Calculated properties

[WC] Ti2Rh4SiGe (Cmmm) (remark: doubtful: the cell and its end members may not have kept one structure): TiRh2Si–TiRh2Ge mixing energy (I4/mmm endmembers as reference) = 1.414 meV atom⁻¹